DFT results

Q: What does B3LYP give for zircon-type CaCrO4 (110) (13.0 Å thick layer) (remark: doubtful)?
A: The E_vac − E_CBM is 4.90 eV.

Task: estimate the rev-vdW-DF2 result for a neutral S-on-Se antisite in Ge2SSe [Pmn21] (32-atom cell, from the pure elements).
Answer: E_f -0.31 eV